Calculations on Re on Hf's site in free-standing monolayer 1T-HfS2 with dielectric-dependent range-separated hybrid r2SCAN (remark: such values missed their lab check) yield a charge-state transition level (1+/0) referenced to the VBM of 0.46 eV, a charge-state transition level (1+/0) under the CBM of 2.59 eV, a defect level ε(+1/0) with respect to the vacuum level of -7.03 eV, a charge-state transition level (0/1−) referenced to the VBM of 2.33 eV, a charge-state transition level (0/1−) under the CBM of 0.72 eV and a defect level ε(0/-1) with respect to the vacuum level of -5.16 eV.
Calculations on N on O's site in β-Ga2O3 in C2/m (on the O site with 4 Ga neighbours at a mean 2.01 Å, net spin 1 μB at charge 0 and 0 μB at charge -1, in a metastable form at charge 0) with r²SCAN (remark: this method missed its lab check) yield a charge-state transition level (0/1−) referenced to the VBM of 0.92 eV and a charge-state transition level (0/1−) under the CBM of 2.10 eV. Experiment gives Ga2O3 (β, C2/m) a defect level above the valence band of 0.165 eV (film, for N, acceptor).